DFT results

Calculations on CsRb2AlSb2 (Ibam, #72) with r2SCAN+rVV10 yield a number of electrons in occupied 5p states per Cs atom of 6.0, a DOS-weighted average of E − E_VBM over occupied Cs 5p states of -10.11 eV, a number of electrons in occupied 4p states per Rb atom of 6.0, a DOS-weighted average of E − E_VBM over occupied Rb 4p states of -12.22 eV, a number of electrons in occupied 3p states per Al atom of 2.0 and a number of electrons in occupied 5s states per Sb atom of 1.6.

Calculations on Rb2UTe3O12 (R-3m, #166) with DFT (r2SCAN) yield a number of electrons in occupied 5s states per Te atom of 0.8, a Te 5s-band center vs. EF (occupied states) of -11.16 eV, a number of electrons in occupied 5p states per Te atom of 1.2, a Te 5p-band center vs. EF (occupied states) of -7.84 eV, a number of electrons in occupied 2p states per O atom of 4.8 and an O 2p-band center vs. EF (occupied states) of -4.62 eV.